DFT results

SevenNet-l3i5 (machine-learned potential) predicts that a Cl6MnRbV(11-20) slab (P312, #149) (12.6 Å slab) has a surface energy per unit area of 0.13 J/m^2.